DFT results

* rhombohedral ordered In0.25Al0.75P0.5Sb0.5 [#160]: r2SCAN+D4+SOC formation enthalpy -0.36 eV atom⁻¹
* trigonal ordered InP0.75As0.25 [#156]: r2SCAN+SOC formation enthalpy -0.37 eV atom⁻¹
* tetragonal CdCa4Ba [#123]: AM05 formation enthalpy -0.07 eV atom⁻¹
* TaNbV2O10 [Amm2]: HSE06 hybrid DFT formation enthalpy -2.51 eV atom⁻¹